Simulation summary

Q: What does r2SCAN+rVV10//rev-vdW-DF2 give for HCOOH adsorbed on Ru(0001) precovered with hexafluoroacetylacetonate at 1.3 per nm² (1.59 nm² cell, hfac: hexafluoroacetylacetonate) (remark: the same calculation in rev-vdW-DF2 missed its lab check on clean surfaces; an adsorbed state may be short-lived; the clean surface's cell may differ in width)?
A: The adsorption energy relative to that on the clean surface (positive = destabilized) is -0.32 eV.

Task: estimate the B3LYP-D4/C-PCM result for the Ti(OH)3-NHTi(OH)3 + HBr reaction in water (Ti–N cleavage, cluster model of an oxidized Ti nitride surface) (microsolvated by 3 additional H2O, c(preassociated etchant) = 1 mol/L, entering ligand first adds to the metal center) (remark: this method missed its lab check; rough, as its top isn't a saddle; the metal has fewer neighbors than in many solids, so may react far more easily than its film; the metal may hold too few waters; ωB97M-V's barriers on metals are below measured ones; forms with a further bridge, which can be much lower, were left out).
Answer: Gibbs free energy increase at 25 °C between the two points that define the ωB97M-V barrier 23.5 kJ mol⁻¹

Q: What does LC-ωPBE-D3(BJ)/SMD//B3LYP-D4 give for H2O2 cleavage of the Ga-N bond in Ga(OH)2(H2O)-NHGa(OH)2(H2O), a cluster model of GaN, in aqueous solution, with the O-O bond of H2O2 left intact (with 3 extra explicit water molecules and 1 M etchant, route where the new group first attaches to the metal) (remark: this method missed its lab check; the metal has fewer neighbors than in many solids, so may react far more easily than its film; the metal may hold too few waters; ωB97M-V's barriers on metals are below measured ones; forms with a further bridge, which can be much lower, were left out)?
A: The common logarithm of the transition-state theory (TST) rate per bond per second in 1 molar etchant at 25 °C is -1.5.

Q: What does PBEsol on HSE06 geometries give for N on O's site next to interstitial Li in monoclinic HfO2 [P21/c] (charge +1, spin 1/2, on the O site with 3 Hf at a mean 2.08 Å, about C1 symmetry, nucleus: Hf with 6 O at 2.05 to 2.24 Å and 1 N at 2.14 Å, 2.14 Å from the atom with the most spin) (remark: this charge is never the stable one; the isotropic part lacks core polarization)?
A: The Hf-177 isotropic HFCC is -8.75 MHz and the dipolar ¹⁷⁷Hf hyperfine coupling constant T (A∥ = a_iso + 2T) is 1.42 MHz.

Task: estimate the PBEsol on r2SCAN geometries result for vacancy-mediated Os diffusion in IrO2 (iridium dioxide) [P42/mnm, no. 136] (substitutional on the Ir site, paired with V_Ir) (remark: the same calculation in r2SCAN missed its lab check).
Answer: activation energy of diffusion at a fixed vacancy concentration 4.65 eV

Q: What does r2SCAN meta-GGA give for an O atom (bonded to 3 In; 3.90 Å from the defect) at interstitial H (charge -1; as H on metal; nearest metals In at 1.8 Å, In at 2.1 Å, In at 3.1 Å, Ga at 3.3 Å and Ga at 3.3 Å) in indium gallium oxide (amorphous, 1 In per 1 Ga) (remark: not checked against measurements; a learned potential made the glass; usually not the lowest form at this charge; includes a lasting rearrangement of the glass; without the cell's charged background, about 0.2 eV higher per unit of positive charge; with the core hole its sign may differ)?
A: The initial-state O 1s core-level shift (CLS) from the mean O binding energy in the defect-free film is -0.50 eV and the O 1s binding energy shift in the initial-state approximation, relative to the same atom without the defect is -0.11 eV.

Task: estimate the r2SCAN meta-GGA result for P_Sb at the Ga core of the 30° Shockley partial dislocation in GaSb (gallium antimonide) [F-43m, no. 216] (Burgers vector 1/6⟨112⟩, line along ⟨110⟩, glide plane (111), core structure: glide set, with its core atoms paired along the line, one defect per 17.3 Å of line).
Answer: shortest interatomic distance from P in the bulk crystal (charge state 0) 2.43 Å, Löwdin partial charge of P in the bulk for the 0 charge state -0.05 e and relaxation volume in the bulk, charge state 0 -19.8 Å^3

Task: estimate the rev-vdW-DF2 on r2SCAN+rVV10 geometries result for one cadmium atom on an unsupported 1T-SnS2 monolayer with two sulfur vacancies, one on each side, at the closest possible distance (remark: the same calculation in r2SCAN+rVV10 missed its lab check).
Answer: E_b at the lowest-energy site, relative to the free atom (positive = bound) 0.34 eV, relative energy of the permeation transition state (reference: isolated atom) 0.45 eV, energy at the most stable site relative to an adatom on the pristine sheet -0.29 eV and transition-state energy of through-layer migration, adatom on the pristine layer as reference 0.50 eV

Q: What does HSE06 ΔSCF on r2SCAN geometries give for the (Cu_i + Mg_Al) complex in alpha-aluminum oxide (charge 0, atom: O with 3 Al at 1.84 to 1.95 Å, 1 Cu at 2.08 Å and 1 Mg at 2.09 Å, 2.1 Å from the defect) (remark: such values missed their lab check)?
A: The binding-energy shift of the O 1s photoemission peak from its position in the defect-free material is -0.27 eV.

Task: estimate the harmonic transition-state theory on RPBE//rev-vdW-DF2 result for the reaction AlHI* → AlI* + H* on Al/Cu-terminated θ-CuAl2(101) (remark: the saddle has no imaginary mode on a rigid slab).
Answer: lg(k_fwd/s⁻¹) at 200 °C 10.0, lg(k_fwd/s⁻¹) at 300 °C 10.4, lg(k_fwd/s⁻¹) at 400 °C 10.7 and log10 of the reverse rate constant in s⁻¹ at 300 °C, per site at unit coverages 7.9

Q: What does rev-vdW-DF2//r2SCAN+rVV10 give for the reaction Ga(C2H5)3(g) → Ga(C2H5)2* + C2H5* (dissociative adsorption; Ga(C2H5)2 goes to the N atom and C2H5 to the In atom) at two bonded surface atoms (bare In and bare N) on clean InN(11-20) (1.40 nm² cell) (remark: not checked against measurements)?
A: The adsorption energy before reaction (negative if bound) is -1.88 eV and the reaction energy ΔE, separated reactants → product is -2.06 eV.

Q: What does r2SCAN meta-GGA give for a Zn atom (bonded to 4 O and 1 H; to 5 O without the defect; 1.87 Å from the defect) at an O vacancy holding one H (charge -1; as H on metal; the missing O was bonded to 2 Ga and 2 Zn; nearest metals Zn at 1.8 Å, Zn at 2.2 Å, Ga at 2.7 Å, Ga at 3.1 Å and Ga at 3.4 Å) in amorphous multicomponent oxide with In, Ga and Zn cations in a mole ratio of 1:3:6 (remark: not checked against measurements; a learned potential made the glass; it may ionize in a larger cell; metals trap two of the electrons, and in HSE06 such forms are almost never as stable as charge +1; without the cell's charged background, about 0.2 eV higher per unit of positive charge; with the core hole its sign may differ)?
A: The initial-state Zn 1s core-level shift (CLS) from the mean Zn binding energy in the defect-free film is 0.12 eV and the Zn 1s binding energy shift in the initial-state approximation, relative to the same atom without the defect is 0.16 eV.

Task: estimate the rev-vdW-DF2 result for solid Al(C14H23N2O2)(Me)2 (C14H23N2O2 has SMILES CC(C1=NC(C(C)C)CO1)=C1[N-]C(C(C)C)CO1) (molecular solid, space group P212121, 8 formula units in the primitive cell).
Answer: mean distance between bonded aluminum and nitrogen atoms 1.916 Å, mean distance between bonded aluminum and carbon atoms 1.984 Å, closest intermolecular O···H contact 2.35 Å, shortest H···H contact between neighboring molecules 2.14 Å and shortest C···C contact between neighboring molecules 3.33 Å

Q: What does HSE06 hybrid DFT give for the Re_Al defect in ordered AlSb0.125As0.875 [F-43m, no. 216] (ordered alloy, 16e, local environment 3As+1Sb, average bond 2.49 Å)?
A: The lowest value of q among the stable charge states is 0.00 e.

Q: What does optB88-vdW on rev-vdW-DF2 geometries give for an ordered monolayer of the amine C8H19N (R-NH2 → RNH2*, R = octyl) on bare tetragonal SrTiO3(001), SrO-ended (remark: this kind of calculation missed its lab check)?
A: The surface coverage giving the lowest energy per molecule, out of 3.3 and 4.95 is 4.95 molecules/nm².

Task: estimate the r2SCAN meta-GGA result for a (10-10)-oriented surface of Hf (hafnium) [P63/mmc, no. 194] (slab thickness 16.6 Å, relaxed 1×1 surface cell, interlayer spacing at the cut 1.84 Å) (remark: r2SCAN probably overstates the clean faces' magnetism).
Answer: work function 3.87 eV
When Hf (β, Im-3m) is measured, the work function is 3.53 eV.